Simulation summary

Compound	Symmetry	System	Method	Defect formation energy [eV]
zirconium lead antimonide (Zr5Pb3Sb)	P63/mcm	neutral Vac_{Zr} defect (7-fold site), 36-atom supercell, referenced to the pure elements	PBEsol	1.86